The Sb_{Se} defect (next to 4 La and 1 Se) in LaSe2 (C2/m) (1 in 16) was studied in HLE17, where its net μ_spin per cell equals 1 μB and its largest local spin magnetic moment μ_spin equals 0.290 μB.
a ScHfAg(0 0 1) slab (Pnma) (18.1 Å film) was studied in HSE, where its workfunction equals 3.77 eV.
Within HSE, a LaRuCo2(11-20) slab (R3m) (8.3 Å film) is found to have a mean density of states in a window of roughly ±0.2 eV centred on EF of 0.349 states/eV per atom, a spin polarization P close to the Fermi level of -4.85 % and a largest local spin magnetic moment μ_spin of 2.169 μB.
Ir substituting for Rh in RhTaO4 (P2/c) (1 in 4) was studied in GGA-PBEsol, where its energy of substitution equals 0.67 eV.
Within GGA-PBEsol, RhAg8 (I4/mmm) is found to have an average volume per atom of 16.3 A^3/atom.
The (11-20) surface of LaPd2Ga (R-3m) (4.4 Å film) was studied in rev-vdW-DF2, where its workfunction equals 3.92 eV.
Within HISS, a Mg2NiO3(11-20) slab (P-3m1) (8.9 Å film) is found to have an electron affinity χ of 2.15 eV.
The Sn_{In} defect in Au5In (R32) (1 in 4) was studied in r²SCAN, where its lattice parameter along the a axis equals 5.063 Å, its unit cell dimension c equals 14.78 Å, its doped-site bond distance d_avg, averaged over the 12 nearest neighbours equals 2.973 Å and its relative change in volume per atom equals 0.349 %.